Simulation summary

Compound, Theory, Remark, Result
Fm-3m Al(111) on Fm-3m K2Te(111), r2SCAN+rVV10 with HSE06 band edges, this method failed a lab check: a barrier's change between two metals on one substrate, electron barrier 1.14 eV; hole barrier 1.64 eV
Sn(100) bonded to BaO-ended BaZrO3(001) (cubic perovskite structure), r2SCAN+rVV10 with HSE06 band edges, -, electron barrier 1.33 eV
LiF(100) contacted by Au(100), r2SCAN+rVV10 with HSE06 band edges, this method failed a lab check: a barrier's change between two metals on one substrate, electron barrier 6.65 eV; hole barrier 5.20 eV
Ag(111)/monolayer WSSe (Se side down) junction, r2SCAN+rVV10 with HSE06 band edges, "this method failed a lab check: a barrier's change between two contacts, against spectra", electron barrier 0.720 eV; hole barrier 1.21 eV
Ir(001) bonded to BaO-ended BaZrO3(001) (cubic perovskite structure), r2SCAN+rVV10 with HSE06 band edges, -, electron barrier 1.77 eV
ZrC(100)/monolayer GaTe junction, r2SCAN+rVV10 with HSE06 band edges, "this method failed a lab check: a barrier's change between two contacts, against spectra", electron barrier 0.518 eV; hole barrier 1.60 eV
Ir(001) bonded to MgAl2O4(001) (spinel structure), r2SCAN+rVV10 with HSE06 band edges, -, electron barrier 3.99 eV
Sr3P4(110) contacted by Fe(100), r2SCAN+rVV10 with HSE06 band edges, this method failed a lab check: a barrier's change between two metals on one substrate, electron barrier 0.731 eV; hole barrier 0.770 eV
hexagonal GaN(11-20) contacted by MgAg(110), r2SCAN+rVV10 with HSE06 band edges, this method failed a lab check: a barrier's change between two metals on one substrate, electron barrier 1.64 eV; hole barrier 1.56 eV
Hf(0001) bonded to K-ended KMgF3(001) (cubic perovskite structure), r2SCAN+rVV10 with HSE06 band edges, -, electron barrier 2.57 eV
InAs(100) contacted by Pt(100), r2SCAN+rVV10 with HSE06 band edges, this method failed a lab check: a barrier's change between two metals on one substrate, electron barrier -0.0157 eV; hole barrier 0.306 eV
AlN(10-10) contacted by Fe(110), r2SCAN+rVV10 with HSE06 band edges, this method failed a lab check: a barrier's change between two metals on one substrate, electron barrier 2.75 eV; hole barrier 2.90 eV